Calculated properties

1. YScCu2O2S2 [P4mm]: PBEsol direction-averaged hole mass m_h (harmonic mean) 0.737 m₀
2. CsLiZnTe2 [I-4m2]: r2SCAN direction-averaged hole mass m_h (harmonic mean) 0.509 m₀
3. YAgSeS [Cm]: PBEsol direction-averaged hole mass m_h (harmonic mean) 0.421 m₀, arithmetic mean of the Voigt and Reuss shear moduli 21.04 GPa, aggregate Young's modulus Y (VRH) 55.68 GPa, highest phonon frequency at q = 0 for the cell used in the calculation 279.6 cm⁻¹, energy of mixing ΔE_mix (reference states: YAgS2 and YAgSe2, both in space group C2/m) 8.473 meV per atom, Poisson's ratio ν_H in the Hill approximation 0.323
4. RbNaLi2Te2 [P4mm]: r2SCAN (remark: doubtful) direction-averaged hole mass m_h (harmonic mean) 0.824 m₀
5. Lu2S2Se [Immm]: rev-vdW-DF2 (remark: doubtful) direction-averaged hole mass m_h (harmonic mean) 0.635 m₀
6. Mg2BeZn3Te6 [P3m1]: PBEsol direction-averaged hole mass m_h (harmonic mean) 0.300 m₀, arithmetic mean of the Voigt and Reuss shear moduli 19.06 GPa, aggregate Young's modulus Y (VRH) 50.18 GPa, elastic stiffness c11 73.89 GPa, elastic stiffness c12 30.86 GPa
7. magnesium hexafluorotitanate [Fm-3m]: LDA (remark: doubtful) direction-averaged hole mass m_h (harmonic mean) 3.219 m₀
8. CsAuMgTe2 [Cmme]: PBEsol (remark: doubtful) direction-averaged hole mass m_h (harmonic mean) 0.601 m₀
9. Sr3Sc4O9 [R-3]: r2SCAN+rVV10 direction-averaged hole mass m_h (harmonic mean) 1.179 m₀
10. Ga2AlAs2P [Cm]: PBEsol direction-averaged hole mass m_h (harmonic mean) 0.212 m₀, arithmetic mean of the Voigt and Reuss shear moduli 43.48 GPa, aggregate Young's modulus Y (VRH) 109.3 GPa, highest phonon frequency at q = 0 for the cell used in the calculation 421.4 cm⁻¹, energy of mixing ΔE_mix (reference states: Ga2AlP3 and Ga2AlAs3, both in space group Cmc21) 5.922 meV per atom, Poisson's ratio ν_H in the Hill approximation 0.257
11. TlMgScI2Br4 [C2]: r2SCAN (remark: doubtful) direction-averaged hole mass m_h (harmonic mean) 1.671 m₀
12. MgCd2S3 [P3m1]: WC direction-averaged hole mass m_h (harmonic mean) 0.392 m₀
13. MgCd4Hg3S8 [P3m1]: PBEsol direction-averaged hole mass m_h (harmonic mean) 0.232 m₀, arithmetic mean of the Voigt and Reuss shear moduli 16.64 GPa, aggregate Young's modulus Y (VRH) 45.72 GPa, elastic stiffness c11 84.26 GPa, elastic stiffness c12 52.26 GPa
14. Rb2SnCd2Te4 [C2/m]: HSEsol (remark: doubtful) direction-averaged hole mass m_h (harmonic mean) 0.639 m₀
15. Cs2Mg2CuAgSe4 [C2/m]: r2SCAN (remark: doubtful) direction-averaged hole mass m_h (harmonic mean) 1.108 m₀
16. calcium nitride bromide [R3m]: LDA (remark: doubtful) direction-averaged hole mass m_h (harmonic mean) 2.774 m₀
17. Cd2MgZn3Se6 [P1]: MVS direction-averaged hole mass m_h (harmonic mean) 0.399 m₀
18. KRbCdZn2Se4 [Cm]: r2SCAN (remark: doubtful) direction-averaged hole mass m_h (harmonic mean) 0.767 m₀
19. LiScPtSn [F-43m]: MVS direction-averaged hole mass m_h (harmonic mean) 0.333 m₀
20. AgZnInS3 [Cm]: vdW-DF3-opt1 (remark: doubtful) direction-averaged hole mass m_h (harmonic mean) 0.995 m₀
21. potassium dichloroiodate [P63/mmc]: PBEsol direction-averaged hole mass m_h (harmonic mean) 1.860 m₀, elastic stiffness c11 10.85 GPa, elastic stiffness c12 6.86 GPa, elastic stiffness c13 9.85 GPa, elastic stiffness c33 24.33 GPa
22. Cs2PbCl4Br2 [I4/mmm]: LDA (remark: doubtful) direction-averaged hole mass m_h (harmonic mean) 1.069 m₀
23. RbNaZn2P2 [P-3m1]: GAM direction-averaged hole mass m_h (harmonic mean) 0.231 m₀, arithmetic mean of the Voigt and Reuss shear moduli 22.47 GPa, aggregate Young's modulus Y (VRH) 55.73 GPa, elastic stiffness c11 109.4 GPa, elastic stiffness c12 39.64 GPa
24. CdPbO3 [R-3]: r2SCAN+rVV10 (remark: doubtful: the gap is so narrow that the bands may be inverted) direction-averaged hole mass m_h (harmonic mean) 1.938 m₀
25. K2GeMoN4 [I-4]: LDA direction-averaged hole mass m_h (harmonic mean) 1.382 m₀
26. Mg2Hg4SeS5 [Cm]: PBEsol (remark: doubtful: it relaxed to a cell whose proportions differ from the given one's by over 8%) direction-averaged hole mass m_h (harmonic mean) 0.195 m₀, arithmetic mean of the Voigt and Reuss shear moduli 15.96 GPa, aggregate Young's modulus Y (VRH) 43.80 GPa, highest phonon frequency at q = 0 for the cell used in the calculation 339.7 cm⁻¹, energy of mixing ΔE_mix (reference states: MgHg2S3 and MgHg2Se3, both in space group Imm2) 7.361 meV per atom, Poisson's ratio ν_H in the Hill approximation 0.372
27. Mg2CuGaS4 [I-42m]: PBEsol direction-averaged hole mass m_h (harmonic mean) 0.792 m₀, arithmetic mean of the Voigt and Reuss shear moduli 24.04 GPa, aggregate Young's modulus Y (VRH) 64.75 GPa, elastic stiffness c11 87.65 GPa, elastic stiffness c12 61.90 GPa
28. BaSr2BPO3 [P63mc]: r2SCAN (remark: doubtful) direction-averaged hole mass m_h (harmonic mean) 1.114 m₀
29. Pb6S3Se2Te [C2/m]: PBEsol (remark: doubtful: the gap is so narrow that the bands may be inverted) direction-averaged hole mass m_h (harmonic mean) 0.102 m₀
30. MgCu2SiS2Se2 [Fmm2]: SOGGA11 direction-averaged hole mass m_h (harmonic mean) 0.503 m₀
31. ZrTiSn2C4 [P3m1]: PBEsol direction-averaged hole mass m_h (harmonic mean) 0.501 m₀
32. YHCl2 [P63/mmc]: LDA+U+SOC direction-averaged hole mass m_h (harmonic mean) 1.359 m₀